Computed values

Compound & Case & Method & Remark & Result \\
\hline
Rh(C₂H₅)Cl₂* dissociation into RhCl₂* and C₂H₅* on Rh(111) & - & harmonic transition-state theory on r2SCAN+rVV10//rev-vdW-DF2 & the same calculation in rev-vdW-DF2 missed its lab check on barriers; the slab's lower magnetic state isn't used & log10 of the forward rate coefficient in s⁻¹ at 200 °C 7.3; log10 of the forward rate coefficient in s⁻¹ at 300 °C 8.2; log10 of the forward rate coefficient in s⁻¹ at 400 °C 8.8; common logarithm of the rate constant of the back reaction in s⁻¹ per site, at 300 °C and unit coverages 7.5 \\
Si$_{0.5}$Ge$_{0.5}$(100)-2×1 capped with one Cl per dimer atom & etch step (*Si)GeCl3 + *Si-Cl → *Si-*Si + GeCl4(g), where the two that stay were already bonded before the step (GeCl4 leaving, with a neighbour's Cl; once the site has reacted with 2 Cl2), Ge site, starting bonds (Å): Cl 2.17, Cl 2.17, Cl 2.17, Si 2.52, cell 1.22 nm² & transition-state theory on r2SCAN+rVV10 & this method missed its lab check on barriers; a lower path may exist; includes the strain of a crowded layer; one random arrangement of the alloy & log10 of the rate constant for crossing the barrier (in s⁻¹) at 25 °C 6.4; log10 of the rate constant for crossing the barrier (in s⁻¹) at 250 °C 10.0; log10 of the rate constant for crossing the barrier (in s⁻¹) at 600 °C 11.9 \\
gaseous SiCl(OH)2⁺ & singlet, cation of: chlorodihydroxosilicon & ωB97X-D3(BJ) & - & distance between the silicon and chlorine atoms 1.941 Å; central atom–ligand distance d(Si–O) 1.564 Å; narrowest Cl–Si–O angle 117 deg; maximum Cl-Si-O angle 124 deg; angle between two Si–O bonds 119 deg \\
solution-phase reaction CH$_{3}$C(O)OOH + SiH$_{2}$(OH)(PH$_{2}$) → CH$_{3}$COOH + SiH$_{2}$(OH)(OPH$_{2}$) (solvent: water) & solutes in molecular (undissociated) form, 1 M in pure water, implicit solvation only & r2SCAN-D4/SMD//B3LYP-D4 & checked against only a few measurements & reaction Gibbs energy Δ$_{r}$G at 25 °C -377.5 kJ mol⁻¹ \\